Simulation summary

Compound & System & Method & Remark & E_bind (E_F at Si VBM, relative to interstitial H at 7.9 Å depth in Si, positive = bound) [eV] & Energy gained on trapping H from an interstitial site 7.9 Å deep in the Si with E_F at Si midgap [eV] & Binding energy relative to interstitial H at a depth of 7.9 Å in the Si (positive if bound) with the Fermi level at the Si conduction band minimum [eV] \\
\hline
Si_db + H (site back-bonded to three Si) near the interface of a HfSiO₄ film on a Si(001) substrate & 0.6 Å into the Si from interface 2, the lower (001) face of Si against HfSiO4 & DFT-HSE06 & one site in one model; a lower structure may be missing; this method missed its lab check & 1.97 & 2.62 & 2.22 \\